Calculated properties

- Ba2ZnO2Cl2 [C2/m], neutral zinc monovacancy, 28-atom supercell: HSE06 computed gap between filled and empty levels 2.817 eV, net spin moment of the cell 2 μB, largest spin moment on one atom 0.926 μB
- A15 V3Pd, hafnium substitutional on vanadium, on 1 of 24 sublattice sites: HISS density of states within about 0.4 eV of the Fermi level 0.613 states/eV per atom
- La3PAs2 [Immm], (001) surface, 19.3 Å film: SevenNet-l3i5 (machine-learned potential) surface energy 1.00 J/m2
- Ga7P3As4 [R3], Cd substituting for Ga (site 3 of 3), 1 in 14: TASK computed widest gap near the Fermi level 1.918 eV, computed gap between filled and empty levels 0.000 eV
- ZrSeTe, iodine substitutional on selenium in a sheet, on 1 of 12 sublattice sites: r2SCAN+D3(BJ)-ATM (remark: doubtful) work function 4.75 eV
- Ag3PSe4 [Pmn21], nickel substitutional on silver (site 2 of 2), on 1 of 12 sublattice sites: r²SCAN substitution energy 0.39 eV
- ordered Hf0.6Zr0.4N [I4/mmm], carbon substitutional on nitrogen (next to 1 Hf and 5 Zr), on 1 of 25 sublattice sites: r2SCAN+D3(BJ) (remark: doubtful: it includes the strain energy of another functional's geometry) substitution energy 1.49 eV
- 6H-perovskite Ba3CaRu2O9, neutral native calcium interstitial, 30 atoms per supercell, pure elements as reference: GGA-PBEsol (remark: not the ground state) defect formation energy -0.58 eV
- La2AgCu3As4 [P-4m2], neutral lanthanum monovacancy, 30 atoms per supercell, pure elements as reference: PET-OMat-S (machine-learned potential) defect formation energy 3.62 eV
- kesterite CZGeS, nickel substitutional on copper (site 2 of 2), 12.5% Ni substitution: vdW-DF-C09 net spin moment of the cell 1 μB, largest spin moment on one atom 0.737 μB
- HfMn2P2 [I4/mmm], (100) surface, 7.6 Å film: r2SCAN+rVV10 (remark: doubtful: it includes the strain energy of another functional's geometry) surface energy 2.31 J/m2
- Co4Fe3Ni [P-6m2]: SevenNet-l3i5 (machine-learned potential) (remark: doubtful: the cell and its end members may not have kept one structure) energy of mixing from CoNi and CoFe in the P-6m2 structure 21.38 meV/atom